DFT results

At the DFT (PBEsol) level, CsNaPtAs2(100) (Cmcm, No. 63) (t_film = 6.8 Å) shows a surface formation energy of 0.2 J/m².
According to WC, Ti5In2Sb(100) (I4/mmm, No. 139) (t_film = 6.2 Å) has a WF of 3.8 eV.
At the PET-OMat-S (machine-learned potential) level, InMnGaF6 (P312) shows a shear modulus (VRH average) of 11.90 GPa, an isotropic Young's modulus in the Voigt–Reuss–Hill (VRH) scheme of 31.81 GPa, an elastic stiffness c11 of 69.49 GPa, an elastic stiffness c12 of 40.77 GPa, an elastic stiffness c13 of 19.81 GPa and an elastic stiffness c33 of 31.04 GPa.
According to PET-OMat-S (machine-learned potential), the (100) surface of AgSn (I4/m) (10.6 Å film) has a surface formation energy of 0.5 J/m².
At the SevenNet-l3i5 (machine-learned potential) level, MgCo2B2 (I4/mmm) shows a volume per atom of 10 Å³/atom.
At the HSE06 hybrid DFT level, the (10-10) surface of CoNi3 (R-3m) (5.6 Å film) (remark: doubtful: the cells may be in different spin or electronic states, so their differences needn't come from the stated change) shows a DOS within ~0.2 eV of EF of 0.269 states/eV per atom, a spin polarization ratio near the Fermi energy of -12.49 % and a largest local magnetic moment (spin contribution) of 2.198 μ_B.
According to MN15, SnGaF5 (C2/c) has a calculated largest gap near EF of 6.682 eV and a calculated energy gap between occupied and unoccupied states of 6.682 eV.
At the EAM (force field) level, TiCo2Al2 (R3m, No. 160) (remark: doubtful: it relaxed to a cell whose proportions differ from the given one's by over 8%) shows an elastic stiffness c44 of 39.62 GPa, a Poisson's ratio (Hill) of 0.315, a polycrystalline longitudinal elastic wave velocity vl of 5.787 km s⁻¹, a transverse sound velocity vt of the polycrystalline aggregate of 3.005 km s⁻¹ and a θD from the mean sound velocity of 409.8 K.